4H-carborundum (P6_3mc, No. 186), interstitial C complexed with Si on the C site, 4H polytype, charge +1, spin 1/2, on the quasi-cubic site of C, about Cs symmetry, nucleus: Si with 4 C at 1.85 to 1.88 Å, 2.76 Å from the atom with the most spin, mean of 2 alike | r2SCAN on HSE06 geometries (remark: this charge is never the stable one; the isotropic part lacks core polarization) | isotropic ²⁹Si hyperfine coupling a -95.1 MHz | axial ²⁹Si hyperfine coupling b (A∥ = a + 2b) -8.32 MHz